Calculated properties

| Compound | Symmetry | Theory | Result |
|---|---|---|---|
| cubic MoReOsAl intermetallic | F-43m | DFT (r2SCAN) | density 14.31 g/cm³; energy above competing phases 85 meV/atom; cohesive energy 6.41 eV/atom; states at Fermi level 0.369 per eV per atom |
| orthorhombic cesium iron selenide (CsFeSe₂) | Immm | r2SCAN+rVV10 | density 4.59 g/cm³; energy above competing phases -64 meV/atom; cohesive energy 3.75 eV/atom |
| monoclinic lithium manganese cadmium phosphide (Li₂Mn₄CdP₄) | Pm | DFT (r2SCAN) | density 3.88 g/cm³; energy above competing phases 11 meV/atom; cohesive energy 3.40 eV/atom |
| monoclinic F₈GeNi₂ | C2/m | r2SCAN+rVV10 | density 4.10 g/cm³; energy above competing phases 159 meV/atom; cohesive energy 4.23 eV/atom |